Calculations on Sc4Ge2C (I4/mmm) with r2SCAN meta-GGA yield a nearest neighbours (Sc–C) of 2.16 Å and a nearest neighbours (Sc–Ge) of 2.79 Å.

With r2SCAN+rVV10, we obtain for Ba₂Ag₂ThSe₅ (C2/m, monoclinic) an energy above hull of 0.0 meV/atom, a cohesive energy of 4.71 eV/atom, a density of 6.51 g/cm³ and a formation energy with spin-orbit coupling of -1.646 eV/atom.

Calculations on K₂TcF₆ (P3̄m1, trigonal) with r2SCAN meta-GGA yield a nearest neighbours (Tc–F) of 1.94 Å and a nearest neighbours (K–F) of 2.77 Å.

With r2SCAN+U, we obtain for AgNiCrF6 (P-31c) an other spins edge below the valence band top of 0.07 eV and an other spins edge above the conduction band bottom of 0.43 eV.

With r2SCAN meta-GGA, we obtain for La5CoAg2 (Pbam) a magnetisation of 0.013 T and a spin polarisation at Fermi level of 2 %.

With r2SCAN meta-GGA, we obtain for Sr₃PdGa₃ (C2/m, monoclinic) a states at the Fermi level of 0.77 per eV per atom.

With r2SCAN+rVV10, we obtain for SrCaAg₂Bi₂ (P3̄m1, trigonal) a mean Bader charge (Sr) of 1.42 e, a mean Bader charge (Ca) of 1.42 e, a mean Bader charge (Ag) of -0.41 e and a mean Bader charge (Bi) of -1.01 e.

With r2SCAN meta-GGA, we obtain for Cs₂H₂As₂O₇ (C2/c, monoclinic) a volume of 17.2 Å³/atom.